First-principles data

Compound  Space group  Case  Theory  Remark  Result
monoclinic HfO2  P21/c  interstitial hydrogen paired with a fluorine substitutional on oxygen, 4-fold Hf-coordinated O site, mean distance 2.20 Å, total magnetic moment 1 μB for q = -1 and 0 μB for q = -2, metastable configuration for q = -1  DD-r2SCAN  it has rearranged away from the named sites; one charge is never the lowest (negative U); the host also self-traps holes; such values missed their lab check  emission bandwidth at 0 K for hole capture by a center of charge -2 0.49 eV
diamond cubic Si  Fd-3m  substitutional selenium impurity paired with a substitutional arsenic impurity, M_tot = 0 μ_B at q = +1, M_tot = 1 μ_B at q = 0  DFT (r2SCAN)  depends on the cell's size; such values missed their lab check  emission FWHM at 0 K for electron capture in charge state +1 0.06 eV; emission bandwidth at 0 K for hole capture by a center of charge 0 0.06 eV
beta-N4Si3  -  interstitial carbon, M_tot = 0 μ_B at q = +4, M_tot = 1 μ_B at q = +3  HISS  an unsure charge correction; such values missed their lab check  emission FWHM at 0 K for electron capture in charge state +4 0.66 eV
α-Al2O3  R-3c  interstitial carbon, spin state with total moment 0 μB for defect charge +4 and 1 μB for defect charge +3, metastable form of the defect at charge +4  HISS  the same atoms are lower as another defect; an unsure charge correction; such values missed their lab check  emission FWHM at 0 K for electron capture in charge state +4 0.90 eV
4H-CSi  -  carbon vacancy paired with an arsenic substitutional on silicon, hk configuration, Si(h) and C(k) sites, total magnetic moment 0 μ_B for q = +3 and 1 μ_B for q = +2  HISS  the pair isn't bound at some charges; such values missed their lab check  emission FWHM at 0 K for electron capture in charge state +3 0.37 eV; emission bandwidth at 0 K for hole capture by a center of charge +2 0.39 eV
diamond-cubic Ge  -  substitutional cobalt impurity, M_tot = 1 μ_B at q = 0, M_tot = 2 μ_B at q = -1  DFT (r2SCAN)  may be a broken-symmetry spin state; depends on the cell's size; such values missed their lab check  emission bandwidth at 0 K for hole capture by a center of charge -1 0.03 eV
wurtzite GaN  -  nitrogen interstitial, M_tot = 1 μ_B at q = 0, M_tot = 0 μ_B at q = -1  hybrid DFT (HSE06)  such values missed their lab check  emission bandwidth at 0 K for hole capture by a center of charge -1 0.47 eV
β-Ga2O3  C2/m  arsenic substitutional on oxygen, O sublattice position coordinated by 3 Ga atoms, mean separation 1.91 Å, total spin magnetization 1 μB (charge state 0), 0 μB (charge state -1)  HISS  one charge is never the lowest (negative U); the host also self-traps holes; such values missed their lab check  emission bandwidth at 0 K for hole capture by a center of charge -1 0.49 eV
hexagonal La2O3  P-3m1  oxygen vacancy, 4-fold La-coordinated O site, mean distance 2.39 Å, total magnetic moment 0 μB for q = +2 and 1 μB for q = +1, metastable configuration for q = +1  DFT (r2SCAN)  the host also self-traps holes; such values missed their lab check  emission bandwidth at 0 K for hole capture by a center of charge +1 0.43 eV
C  Fd-3m  substitutional mercury impurity, M_tot = 1 μ_B at q = -1, M_tot = 0 μ_B at q = -2  HISS  such values missed their lab check  emission FWHM at 0 K for electron capture in charge state -1 0.16 eV; emission bandwidth at 0 K for hole capture by a center of charge -2 0.16 eV
alpha-quartz O2Si  P3221  magnesium substitutional on silicon, M_tot = 1 μ_B at q = -1, M_tot = 0 μ_B at q = -2  DD-r2SCAN  such values missed their lab check  emission FWHM at 0 K for electron capture in charge state -1 0.74 eV; emission bandwidth at 0 K for hole capture by a center of charge -2 0.66 eV
zincblende GeSi  -  silicon vacancy paired with a boron substitutional on germanium, alloy with ordered site occupancy, spin-only moment 2 μ_B at charge state -1, 1 μ_B at charge state -2  hybrid DFT (HSE06)  the spin is unsure; the pair isn't bound at some charges; such values missed their lab check  emission bandwidth at 0 K for hole capture by a center of charge -2 0.11 eV
HfO4Zr  Pc  zirconium vacancy, spin state with total moment 1 μB for defect charge -3 and 0 μB for defect charge -4, metastable form of the defect at charge -4  HISS  one charge is never the lowest (negative U); such values missed their lab check  emission FWHM at 0 K for electron capture in charge state -3 0.62 eV